Computed values

compound; symmetry; case; method; G-modulus [GPa]; Young's modulus [GPa]
Cs2Li2GeO4; No. 2; -; r2SCAN meta-GGA; 20; 52
In3AlSb4; No. 215; -; r2SCAN+rVV10; 12; 31
Cs2LiSb; No. 63; -; r2SCAN+rVV10; 5; 14
double perovskite lanthanum magnesium titanate; -; no spin; r2SCAN meta-GGA; 90.9; 229